Computed values

PET-OMAD-S (machine-learned potential) run on tetragonal ordered In0.5Ga1.5BP3 (space group P-4m2) finished: Hill-averaged shear modulus GH = 54.28 GPa, polycrystalline Young's modulus (Hill) = 137.4 GPa, elastic stiffness coefficient c11 = 177.3 GPa, elastic stiffness coefficient c12 = 41.78 GPa, elastic stiffness coefficient c13 = 67.46 GPa, elastic stiffness coefficient c33 = 174.0 GPa
GGA-PBE run on CsNaCd8Sb6 (space group Pmmm) finished: theoretical density = 5.785 g/cm³, average nearest-neighbor distance = 3.058 Å, a-axis length = 4.769 Å, b lattice parameter = 9.534 Å, cell parameter along the c axis = 11.27 Å, average distance from the Sb site to its first coordination shell = 2.986 Å
GGA-PBE run on orthorhombic ordered Cd0.5Zn0.5Se0.75Te0.25 (space group Pmm2), +2.4% shear strain between [001] and [010] finished: lowest optical-branch frequency at the BZ center (negative for an imaginary mode) = 38.37 cm-1
PET-OMAD-S (machine-learned potential) run on hexagonal LiPd (space group P-6m2), +3% biaxial strain in the (10-10) plane finished: ΔE vs. the undeformed cell = 11.18 meV/atom, direction-averaged in-plane stress σip (positive for tension) = 3.830 GPa